formula	symmetry	case	theory	remark	result
sp²-bonded amorphous BN with a single Ge interstitial	-	in the 0 charge state, mean over the most stable site of each cell	HSE06 on r2SCAN geometries	not checked against measurements; the glass is a bond-switching model; the guest binds to a flaw of the glass in some cells; the glass settled further in some cells	solution energy referenced to the isolated Ge atom -4.08 eV
GaAs	-	As_{Ga}–C_{As} center, charge -1, atom: C with 1 As at 2.05 Å and 3 Ga at 2.05 to 2.08 Å, part of the defect	r2SCAN	-	ground-state Bader charge of C -1.22 e
the reactant complex of the gas-phase ligand exchange RuF5 + SiH(CH3)3 → RuHF4 + SiF(CH3)3	-	quartet	ωB97X-D3(BJ)	-	entropy with respect to the infinitely separated reactants (298 K, 1 bar) -156.3 J/(mol K); additional inter-reactant Ru–Si bond distance 3.10 angstrom; Mayer bond order of the additional Ru–Si bond between the two reactants 0.21; net Hirshfeld charge on the first reactant moiety -0.28 e; Nα − Nβ on the first reactant fragment 3.01
low-density amorphous InGaZnO4 (4.75 g/cm³)	-	O atom (neighbours Zn at 2.00 Å (which has 4 O), Zn at 2.05 Å (4 O), In at 2.11 Å (6 O), In at 2.15 Å (5 O)), quenched structure 6, no defects, broadening of 1 eV, energy axis shifted so the ZnO peak matches experiment	r2SCAN with a full core hole	such values missed their lab check; a learned potential made the glass	O K-edge absorption threshold (taken at a cross-section of 0.25 Mb) 531.76 eV; center of gravity of the O K-edge absorption from 528 to 548 eV 538.52 eV; O K-edge XANES peak energy (peak 1 of 3) 533.9 eV; photon energy of O K-edge absorption peak 2 of 3 537.6 eV; photon energy at the 3rd of 3 O K-edge absorption maxima 541.0 eV
amorphous ternary oxide containing indium and zinc in a mole ratio of 5 to 1	-	In atom (bonded to 6 O at 2.06 to 2.61 Å), no defects, quench #5	HSE06 on r2SCAN geometries	such values missed their lab check, which had only other elements; a learned potential made the glass	¹¹⁵In C_Q 350 MHz
bare W(110)	-	surface W atom (bonded to 10 W, and to C and Zn of the adsorbate; 0.2 Å above the adsorbate-free surface's top heavy atom) beside intact adsorbed ZnEt2, coverage 0.88 per nm²	RPBE ΔSCF on r2SCAN+rVV10 geometries	its lab check passed, but had no case like this; at best metastable, as a reacted form is lower	W 4f7/2 core-level binding energy relative to EF (calibrated against one experimental peak) 31.20 eV; EB(W 4f7/2) − EB(substrate W 4f7/2) -0.19 eV
H-covered InN(000-1)	-	reaction InCH3(g) + H* → InH(CH3)* (insertion in a surface bond) at a surface N atom, H on three top atoms in four, 1.30 nm² cell	transition-state theory on r2SCAN+rVV10	not checked against measurements	log10 of the reaction rate per free site in s⁻¹ from the gas at 1 Torr and 400 °C 1.5; log10 of the reaction rate per free site in s⁻¹ from the gas at 1 Torr and 550 °C 1.7; log10 of the reaction rate per free site in s⁻¹ from the gas at 1 Torr and 700 °C 1.9; log10 of the rate coefficient in s⁻¹ for crossing the barrier out of the adsorbed state at 400 °C 1.9; log10 of the rate coefficient in s⁻¹ for crossing the barrier out of the adsorbed state at 550 °C 4.0; log10 of the rate coefficient in s⁻¹ for crossing the barrier out of the adsorbed state at 700 °C 5.4
elementary step Al(CH3O)Cl* → Al(CH3O)* + Cl* on D0₂₃-type ZrAl3(110) with Al termination	-	-	harmonic transition-state theory on r2SCAN+rVV10//rev-vdW-DF2	the same calculation in rev-vdW-DF2 missed its lab check on barriers	200 °C forward rate constant, log10(k/s⁻¹) 4.2; 300 °C forward rate constant, log10(k/s⁻¹) 5.6; 400 °C forward rate constant, log10(k/s⁻¹) 6.6; log10 kb (s⁻¹ per site, unit coverages) at 300 °C 10.3
Mo(CH2CHCH2)Cp(CO)2 adsorbed on Mo(110) precovered with 11.4 O per nm²	-	slab cell with a surface area of 1.75 nm²	rev-vdW-DF2	the layer rearranges into a higher form than its reference, and a lower one may exist; the layer has a lower arrangement that the search missed	carbon–hydrogen bond length in the adsorbate 1.15 angstrom; maximum C–O bond distance in the adsorbate 1.34 angstrom
SiO2 on polar-face GaN	-	O atom (bonded to 2 Si at 1.56 to 1.71 Å with an angle of 144°; 2.3 Å from the defect's centre; 4.7 Å into the amorphous SiO2 from the interface at the N face (000-1) of GaN) at an O vacancy (charge +2; 4.1 Å into the amorphous SiO2 from the interface at the N face (000-1) of GaN) in a stack	r2SCAN ΔSCF on HSE06 geometries	atoms' shifts narrowly missed their lab check; one small model of the interface; a final state kept from drawing electrons into an empty level	O 1s chemical shift from the average binding energy in the bulk-like region of the amorphous SiO2 in the absence of the defect 2.88 eV
isolated slab with 8 metal-atom layers built from bulk ferroelectric Pca21 Hf0.5Zr0.5O2 in the (011) orientation	-	polar c axis, alternating Hf and Zr planes, under -3% biaxial strain, clean surfaces	one-shot HSE06 on r2SCAN+rVV10 orbitals and geometries	not checked against measurements; includes the effect of the field from its faces' net charge; it may have no barrier to the lower form; only metastable	surface excess energy per unit area, averaged over both sides and referenced to the equally strained crystal 1.955 J/m^2; energy relative to the unstrained bulk monoclinic (P21/c) phase 679.0 meV per cation
β-Ga2O3	C2/m	Al_{Ga}–Li_{Ga} center, charge +1, spin 3/2, on the Ga site with 4 O at a mean 1.84 Å and the Ga site with 6 O at a mean 2.00 Å, about C1 symmetry, nucleus: O with 1 Al at 1.94 Å, 1 Li at 1.94 Å and 1 Ga at 2.05 Å, with the most spin	HSE06	the ground state is unsure	PAW-sphere p spin population of the atom 0.719 electrons
TiSi2	Cmcm	point defect Ta_{i}	optB86b-vdW on r2SCAN geometries	not checked against measurements; it pushes an atom of Ti off its site	solution energy of Ta relative to bulk Ta 4.51 eV
amorphous ternary oxide containing indium and zinc in a mole ratio of 1 to 5	-	H atom (neighbours Zn at 1.69 Å (which has 3 O), Zn at 1.76 Å (3 O); nearest O at 2.71 and 2.80 Å) at an O vacancy holding two H (charge +2; as one H on metal and a hydroxyl; the missing O was bonded to 2 In and 2 Zn; nearest metals Zn at 1.9 Å, Zn at 1.9 Å, In at 2.6 Å, In at 2.9 Å and Zn at 3.3 Å)	r2SCAN	such values missed their lab check, which had only other elements; a learned potential made the glass	C_Q (e²qQ/h) of ²H 0.054 MHz; asymmetry ηQ of the quadrupole coupling tensor 0.22
thermal ALD of Ni onto the Ni(111) surface, Ni(CH2CHCH2)Cp pulse then H2O2 pulse	-	doses: 10 Pa for 2 s then 100 Pa for 10 s, with 5 s purges	a mean-field microkinetic model on r2SCAN+rVV10//rev-vdW-DF2 (worse than guessing on published processes)	this model missed its lab check; the model has no sink for the precursor's carbon, so any that stays limits growth; no sign that the precursor is stable	upper bound of the ALD temperature window, 50–400 °C scan 400 °C
bare Ag(111)	-	ordered monolayer of the carboxylic acid C3H6O2 (R-COOH → RCOO* + ½ H2, R = ethyl)	r2SCAN+rVV10 on rev-vdW-DF2 geometries	not checked against measurements; a small difference, which magnifies errors	incremental reaction energy per added molecule (3.97 → 4.63 nm⁻², negative if exothermic) -0.3 eV; incremental reaction energy per added molecule (4.63 → 5.56 nm⁻², negative if exothermic) -0.9 eV